DFT results

Compound  Symmetry  System  Functional  Remark  Surface energy σ [J m-2]
KICl$_2$  #15  (001) surface, d$_{slab}$ = 8.7 Å  sX-LDA  doubtful: it includes the strain energy of another functional's geometry  0.09
Ti-Co compound Ti$_2$Co  #139  (101) surface, d$_{slab}$ = 11.3 Å  LDA  doubtful: it includes the strain energy of another functional's geometry  2.54
hafnium copper silicide (HfCuSi$_2$)  #129  (100) surface, d$_{slab}$ = 3.7 Å  HSE06  doubtful: it includes the strain energy of another functional's geometry  1.67
Cs2SrZn2S4  C2/m  (010) surface, 6.1 Å film  HISS  doubtful: it includes the strain energy of another functional's geometry  0.55